DFT results

- Ba₂CuBO₅ in C2/m: the learned potential PET-MAD, at its own relaxed structure and not DFT's V0 (MLIP-relaxed structure) 16.46 A^3/atom, MLFF-predicted E_form after MLFF relaxation -2.390 eV per atom, ΔE_MLIP vs. competing phases (all phases MLIP-relaxed) 45 meV per atom
- Pd₂InSi in P2₁/m: the learned potential PET-MAD, at its own relaxed structure and not DFT's V0 (MLIP-relaxed structure) 17.15 A^3/atom, MLFF-predicted E_form after MLFF relaxation -0.536 eV per atom, ΔE_MLIP vs. competing phases (all phases MLIP-relaxed) 50 meV per atom